Simulation summary

beta-Ga$_{2}$O$_{3}$ (space group C2/m), Hf$_{\mathrm{Ga}}$-Fe$_{\mathrm{Ga}}$ complex, lowest-energy configuration for each charge state by HSE06 hybrid DFT (remark: the supercell may bias an open shell's anisotropy; not checked against measurements) -> dE_f/dε_∥ ((001) biaxial strain, tension positive, charge state +1, E$_{F}$ = E$_{VBM}$) -154 meV/%, ∂E$_{form}$/∂ε for [100] uniaxial loading with free lateral relaxation, tensile strain positive, charge +1, Fermi energy at the VBM -31 meV/%